First-principles data

| Compound | Case | Theory | q_B(reacting Ru, TS) from Bader charge analysis [e] | q_B(reacting C, TS) from Bader charge analysis [e] | q_B(reacting H, TS) from Bader charge analysis [e] |
|---|---|---|---|---|---|
| bare Ru(0001) slab | reaction benzaldehyde → C7H5O* + H* (by C-H scission), 1.01 nm² cell | r2SCAN+rVV10 | 0.09 | 0.60 | -0.07 |